DFT results

Task: estimate the DFT (r2SCAN) result for Ag2GaS3(010) (Cc) (17.9 Å thick film).
Answer: mean nearest-neighbour distance 2.321 Å, distance between the top and bottom atomic planes of the slab 16.69 Å and minimum interatomic distance 2.183 Å

Q: What does r2SCAN+D3(BJ) give for a scandium-on-zirconium substitution (next to 6 S) in ordered Hf0.6Zr0.4S1.2Se0.8 (P3m1) (sublattice concentration 1/6)?
A: The a is 3.693 Å, the unit-cell parameter c is 29.66 Å, the average bond length at the dopant site (6 nearest neighbors) is 2.573 Å and the per-atom volume change ΔV/V_0 is -1.115 %.

In experiments on V (bcc, Im-3m), the mean surface energy is 2.5 J/m².
Q: What does DFT (PBEsol) give for the (11-20) surface of V (Im-3m) (10.7 Å film)?
A: The γ_surf is 2.7 J/m2.

Q: What does DFT (PBEsol) give for CoNi5 (P2/m)?
A: The minimum interatomic distance is 2.434 Å.

Task: estimate the hybrid DFT (HSE06) result for a zirconium-on-scandium substitution (site 1 of 2) in MgSc2GeO6 (R3) (sublattice concentration 1/14).
Answer: calculated largest gap near E_F 5.399 eV, calculated HOMO-LUMO gap 0.811 eV, net spin magnetisation per cell 1 μ_B and largest local magnetic moment (spin contribution) 0.389 μ_B

Q: What does vdW-DF-cx give for Ca2LaIr (Pnma)?
A: The volume is 29 Å^3/atom.

Task: estimate the DFT (PBEsol) result for a platinum-on-iridium substitution in IrAg2Zn5 (C2/m) (sublattice concentration 1/4).
Answer: density of electronic states g(E) within roughly 0.4 eV on either side of the Fermi level 0.287 states/eV per atom

Q: What does DFT (PBEsol) give for MgCeSn2(100) (I-42m) (8.2 Å thick film)?
A: The γ_surf is 0.8 J/m2.

Q: What does DFT (r2SCAN) give for the (110) surface of ThRhSb (F-43m) (9.4 Å film)?
A: The mean nearest-neighbour distance is 2.739 Å, the distance between the top and bottom atomic planes of the slab is 7.306 Å and the minimum interatomic distance is 2.651 Å.

Task: estimate the DFT (PBEsol) result for neutral interstitial carbon in Co2PdNi (P-6m2) (36 atoms per supercell, pure elements as reference).
Answer: defect formation enthalpy ΔH_f 0.4 eV

Task: estimate the rev-vdW-DF2 result for a selenium-on-sulfur substitution (site 2 of 4) in Y5S7 (C2/m) (sublattice concentration 1/21).
Answer: density of electronic states g(E) within roughly 0.4 eV on either side of the Fermi level 0.175 states/eV per atom

Q: What does hybrid DFT (HSE06) give for Heusler TaCo2Ga?
A: The density of electronic states g(E) within roughly 0.2 eV on either side of the Fermi level is 0.154 states/eV per atom, the spin polarisation of the electronic states near the Fermi level is 67.72 % and the largest local magnetic moment (spin contribution) is 1.323 μ_B.

Task: estimate the DFT (PBEsol) result for Hf5TiNbN7 (R3m).
Answer: density of electronic states g(E) within roughly 0.4 eV on either side of the Fermi level 0.339 states/eV per atom

Q: What does HSEsol give for a slab cut parallel to the (10-10) plane of Cs2LaAgI6 (~7 Å thick)?
A: The E_vac − E_VBM is 5.8 eV.

Q: What does HSE06+D3(BJ) give for a neutral missing rhenium atom (site 2 of 2) in Mo3Re2S10 (Cm) (supercell size: 30 atoms) (remark: doubtful: the average over energy may be far from the value at the Fermi level itself, and can even change the other way)?
A: The density of electronic states g(E) within roughly 0.4 eV on either side of the Fermi level is 0.210 states/eV per atom.

Q: What does hybrid DFT (HSE06) give for a neutral Sc vacancy in Sc2Ir5B2Si (P4/mbm) (40-atom cell, from the pure elements) (remark: doubtful: it includes the strain energy of another functional's geometry)?
A: The defect formation enthalpy ΔH_f is 4.3 eV.

Task: estimate the B1WC result for ordered ZnSe0.5S0.5 (R3m).
Answer: calculated band gap E_g 2.4 eV

Task: estimate the DFT (PBEsol) result for ScBiSe3 (P2_1/m).
Answer: ΔE_f -1.0 eV atom⁻¹

Q: What does PET-OMat-S (machine-learned potential) give for neutral copper on the chromium site in CrCu7 (Fm-3m) (32-site supercell, μ_Cu at the Cu-rich limit)?
A: The defect formation enthalpy ΔH_f is 0.0 eV.

Q: What does DFT (r2SCAN) give for the (100) surface of Pt5Cu4 (I4/mmm) (12.1 Å film)?
A: The mean nearest-neighbour distance is 2.596 Å, the distance between the top and bottom atomic planes of the slab is 10.67 Å and the minimum interatomic distance is 2.537 Å.

Q: What does DFT (PBEsol) give for Zr substituting for Y in Y2Rh3PdGa4 (C222) (1 in 6)?
A: The a is 5.835 Å, the cell length b is 5.813 Å, the unit-cell parameter c is 10.18 Å, the average bond length at the dopant site (16 nearest neighbors) is 3.187 Å and the per-atom volume change ΔV/V_0 is -1.275 %.

Q: What does hybrid DFT (HSE06) give for YMnC2 (P6_3/mmc)?
A: The magnetization M is 0.8 Bohr magnetons per atom.

Q: What does HSEsol give for an yttrium-on-lanthanum substitution (12-fold site) in La2Zn2Al3 (Cmcm) (25% Y substitution)?
A: The density of electronic states g(E) within roughly 0.4 eV on either side of the Fermi level is 0.407 states/eV per atom.

Task: estimate the LAK result for W2SiC (Pmm2).
Answer: density of electronic states g(E) within roughly 0.4 eV on either side of the Fermi level 0.465 states/eV per atom

Q: What does MACE-MPA-0 (machine-learned potential) give for Pt2Pd12CdAg (I4/mmm)?
A: The θ_D from the mean sound velocity is 265.4 K.

Q: What does DFT (LDA) give for a neutral tellurium self-interstitial in ordered ZnSe0.75Te0.25 (I-42m) (supercell size: 32 atoms)?
A: The calculated largest gap near E_F is 0.846 eV and the calculated HOMO-LUMO gap is 0.846 eV.

Q: What does WC give for Pt (Fm-3m)?
A: The density of electronic states g(E) within roughly 0.4 eV on either side of the Fermi level is 1.553 states/eV per atom.

Q: What does hybrid DFT (HSE06) give for Y6AuAg5(001) (P2/m) (15.2 Å thick film)?
A: The calculated band gap E_g is 0.0 eV.

Task: estimate the DFT (r2SCAN) result for a sulfur-on-nitrogen substitution (site 1 of 3) in Hf2Zr4CN5 (Pmmm) (sublattice concentration 1/20).
Answer: a 3.267 Å, cell length b 4.610 Å, unit-cell parameter c 9.814 Å, average bond length at the dopant site (6 nearest neighbors) 2.481 Å and per-atom volume change ΔV/V_0 1.990 %

Q: What does hybrid DFT (HSE06) give for SrW2O6(010) (C2/m) (4.4 Å thick film)?
A: The calculated lowest direct band-gap energy E_dir is 4.043 eV.

Q: What does hybrid DFT (HSE06) give for the (11-20) surface of Cs5CuBi2 (R-3m) (6.4 Å film)?
A: The γ_surf is 0.1 J/m2.

Q: What does DFT (r2SCAN) give for neutral aluminum on the gallium site (site 2 of 3) in Ga3Al3P5Sb (P3m1) (supercell size: 36 atoms)?
A: The calculated HOMO-LUMO gap is 0.153 eV.